compound; system; functional; remark; net growth per cycle (GPC) of Ru at 200 °C [atoms/nm²]; net growth per cycle (GPC) of Ru at 300 °C [atoms/nm²]; net growth per cycle (GPC) of Ru at 400 °C [atoms/nm²]
thermal ALD of Ru on Ru(10-15) from Ru(Me-amd)2(CO)2, then SiH4; doses: 10 Pa for 2 s then 100 Pa for 10 s, with 5 s purges, Me-amd: N,N'-dimethylacetamidinate; a mean-field microkinetic model on optB88-vdW//rev-vdW-DF2 (worse than guessing on published processes); "this model missed its lab check; every site acts as a step edge in the model; the precursor already loosens a ligand as it lands; the model has no sink for the precursor's carbon, so any that stays limits growth; saturation is unsure, as dense layers rebuild the surface; no growth of Ru, with solid Ru2Si3 favoured; that may be false, as this functional puts deposition too far uphill"; 0.018; 0.033; 0.079